Calculated properties

bare Ta(110) versus amorphous SiO2 with 4.1 OH per nm², initial uptake of tricarbonyl(trimethylenemethane)ruthenium with no inhibitor, precursor at 10 Pa
functional: transition-state theory on rev-vdW-DF2//r2SCAN+rVV10 (no better than guessing on published processes)
remark: this method missed its lab check on sticking probabilities; first steps on ideal surfaces, not a film's selectivity; one patch of a glass that a learned potential made; the reference surface relaxed to a lower form; the slab has a lower form; this approach missed its lab check on selectivity; uptake on Ta(110) may be too high
log10(R_Ta(110)/R_SiO2) for uptake at 150 °C: 8.7